First-principles data

Pd$_2$RuSc$_3$Y$_3$ (P-62m, #189) / DFT (PBE) / density: 5.81 g/cm³ / cohesive energy: 4.92 eV/atom / states at Fermi level: 1.48 per eV per atom
AlB$_6$TaZr (P-6m2, #187) / r2SCAN meta-GGA / density: 7.26 g/cm³ / cohesive energy: 6.61 eV/atom / states at Fermi level: 0.142 per eV per atom